Boltzmann equation in PET-MAD, on a structure that the potential relaxed and DFT didn't predicts that Na2TlYO4 in P2/c (temperature: 300) has a wave-like tunneling fraction of κ_L at 300 K from the Boltzmann transport equation with a machine learning potential of 17 %, a 4-phonon scattering normalised by total scattering for heat-transporting modes at 300 K (phonon Boltzmann equation, MLFF) of 13 % and a thermal-conductivity-weighted median phonon mean free path at 300 K from the BTE with a machine-learning interatomic potential of 16.2 nm.

anisotropic Eliashberg theory in PBEsol predicts that Ti4CN3 in Pm-3m has an anisotropic Eliashberg T_c of 4.2 K.

DFT (r2SCAN) gives Li4Au2InSn in P-4m2 a lowest plasma energy ħω_p over all polarisations of 5.67 eV, a solar absorptance of a flat surface of 24 %, a −ε_1/ε_2 at 633 nm of 3.57, a R(633 nm) of 86 %, a daylight transmittance at a film thickness of 10 nm of 70 % and a reflectance difference between polarizations at 633 nm of 4 points.

r²SCAN+rVV10 gives tetragonal Ag2HgI4 a formation energy of -0.29 eV/atom.